Simulation summary

HfCuGe2 in P4/nmm
functional: DFT (r2SCAN)
electron occupation of the 5d subshell per hafnium atom: 3.3
occupied Hf 5d band center relative to the Fermi level: -2.60 eV
electron occupation of the 3d subshell per copper atom: 9.7
occupied Cu 3d band center relative to the Fermi level: -3.41 eV
electron occupation of the 4s subshell per germanium atom: 1.4
occupied Ge 4s band center relative to the Fermi level: -8.83 eV

Pd5InSn in P4/mmm
functional: DFT (r2SCAN)
real part of the dielectric function at 633 nm: -13
imaginary part of the dielectric constant at a wavelength of 633 nm: 21